First-principles data

## hexagonal ZnHf2N [P6_3/mmc, hexagonal]
LDA results
cell volume per atom: 14.9 Å³ per atom

## trigonal CuAuCo [P3m1, trigonal]
WC results
electronic density of states near the Fermi level (within about 0.2 eV): 0.966 states/eV per atom
mean magnitude of the group velocity on the Fermi surface: 3.370 10⁵ m/s
spin polarization around the Fermi energy: -68.86 %
maximum spin magnetic moment on a single atom: 1.688 μ_B

## orthorhombic ordered WIn0.5Ga0.5O4 [Imm2, orthorhombic], at a pressure of 3 GPa
AM05 results
electronic density of states near the Fermi level (within about 0.4 eV): 0.442 states/eV per atom

## orthorhombic ZnMgGeO4 [Imma, orthorhombic]
r2SCAN results
ε(0): 10.5